formula & functional & Ta Hirshfeld charge (product) [e] \\
\hline
the gas-phase oxidative addition TaHCp2 + N2H4 → TaH(NH2)2Cp2 & ωB97X-D3(BJ) & 0.50 \\